Computed values

Within BLYP, the (010) surface of SiGe (Cm) (4.0 Å layer with hydrogen surface passivation) is found to have an electron affinity χ of 2.7 eV.
Within LDA, a sheet of PAsO4 (Pnma) (2 layers thick) is found to have an electron affinity χ of 4.8 eV.